Nb2MoN3 (Cmcm) by r²SCAN -> D(E) averaged from about 0.4 eV below to about 0.4 eV above E$_{F}$ 0.326 states/eV per atom
monoclinic Na$_{5}$Cl$_{3}$Br$_{2}$ (C2/m) by MACE-MPA-0+D3(BJ) (machine-learned potential) -> lowest zone-centre optic mode frequency (negative when imaginary) 73.60 cm⁻¹
Sn$_{2}$GeS$_{2}$Se$_{4}$, neutral antisite germanium on the tin sublattice (GeSn) (next to 3 S and 3 Se) in a sheet, vs. pure elements, 27 atoms/cell by LDA (remark: doubtful: it includes the strain energy of another functional's geometry) -> defect formation energy 0.70 eV
rhombohedral Cd$_{2}$STe (R3m), (11$\bar{2}$0) surface plane, 8.9 Å thin film by rSCAN (remark: doubtful: it includes the strain energy of another functional's geometry) -> surface formation energy 0.25 J/m2